crystal	symmetry	method	remark	highest-frequency Γ mode without LO–TO splitting [1/cm]
PbMgS2	P3m1	DFT (LDA)	without LO-TO splitting	335